DFT results

monoclinic Ba2O6PbSn (C2/m) / PBEsol+D3(BJ) / cell volume per atom 14.9 Å³ per atom
orthorhombic GaNi2Y2 (Immm), under biaxial strain of -1.5% in the (001) plane / LDA / cell volume per atom 16.9 Å³ per atom